Calculated properties

| crystal | symmetry | theory | result |
|---|---|---|---|
| BaSrVS4 | P2_1/m, No. 11 | r2SCAN+rVV10 | effective mass of electrons 2.90 m_e |
| TlPd(SO4)2 | P-1 | r2SCAN | effective mass of electrons 20.00 m_e |
| SmSeCl | Pmmn | r2SCAN+rVV10 | in-plane electron mass 0.78 m_e; electron DOS mass mde 1.5 m_e; electron effective density of states (Nc) at room temperature 4.6e+19 cm⁻³; energy separation to the next conduction band 0.00 eV; effective hole mass 0.46 m_e; effective mass of holes within the layers 0.31 m_e |
| MgS2 | Pa-3, No. 205 | r2SCAN | mean Bader basin volume V_Bader of Mg 5.7 Å³; mean Bader basin volume V_Bader of S 25.6 Å³ |
| Li2CaRuF8 | Cmmm, No. 65 | r2SCAN | mean Bader basin volume V_Bader of Li 3.1 Å³; mean Bader basin volume V_Bader of Ca 11.9 Å³; mean Bader basin volume V_Bader of Ru 10.6 Å³; mean Bader basin volume V_Bader of F 14.9 Å³ |
| Cs2TiTeSe2 | Cmcm | r2SCAN+rVV10 | mean Bader basin volume V_Bader of Cs 38.7 Å³; mean Bader basin volume V_Bader of Ti 10.9 Å³; mean Bader basin volume V_Bader of Te 56.1 Å³; mean Bader basin volume V_Bader of Se 35.8 Å³ |
| Hg2RuF6 | C2/m, No. 12 | r2SCAN+rVV10 | magnetic moment 0.00 μ_B/atom |
| CuZn2GaS4 | I-42m | r2SCAN shifted to the HSE06 gap | calculated onset energy in excess of the band gap Eg 0.08 eV; optical absorption edge at 10 μm⁻¹ (direct transitions only) 3.75 eV; direct contribution to the absorption coefficient at 589 nm 0.00 per μm; ideal solar cell efficiency for a 0.5 μm thick absorber with direct absorption only 8.4 % |
| Cu3Te2 | P-421m | r2SCAN | lightness in the CIE L*a*b* color space 57; color coordinate a* -2; CIELAB b* -10; chroma in the CIE L*a*b* colour space 10 |
| WP5O15 | P21/m | HSE06 | largest magnitude of the magnetisation integrated over one W-centred atomic sphere 0.42 Bohr magnetons |
| Cr5N6 | P6_3/mcm, No. 193 | r2SCAN | volume-specific absorption cross-section σ_abs/V of a small sphere in H₂O (400–700 nm) 9.4 μm²/μm³; volume-specific absorption cross-section σ_abs/V of a small sphere in H₂O (700–1350 nm) 2.3 μm²/μm³ |
| TbCu2Si2 | I4/mmm, No. 139 | r2SCAN | bulk modulus 126 GPa |
| Ca2RhIr3Sn4 | P-4m2, No. 115 | r2SCAN | reflectivity (450 nm) 49 %; reflectivity (550 nm) 56 %; reflectivity (633 nm) 61 %; reflectivity (650 nm) 62 % |
| Cu6Au2Ge | P2/m, No. 10 | r2SCAN | plasma energy 6.08 eV; vF,rms 8.15 ×10⁵ m/s; figure of merit ρ0λ 11.5 ×10⁻¹⁶ Ω m²; smallest principal plasma frequency 5.23 eV; maximum plasma frequency 6.68 eV; resistivity–mean free path product along the best axis 8.95 ×10⁻¹⁶ Ω m² |
| ZrCu4Zn5 | P4/mmm, No. 123 | r2SCAN | principal EFG component Vzz at the Zr site 1.27 ×10²¹ V/m²; Zr-site field-gradient asymmetry parameter 0.00; Zr quadrupolar coupling constant CQ (absolute value) 5.40 MHz; Zr NQR frequency ν_NQR (highest line) 1.62 MHz |
| NaAg2BiI6 | R3, No. 146 | r2SCAN+rVV10 | average net Bader charge per Na atom 0.86 e; average net Bader charge per Ag atom 0.40 e; average net Bader charge per Bi atom 1.21 e; average net Bader charge per I atom -0.48 e |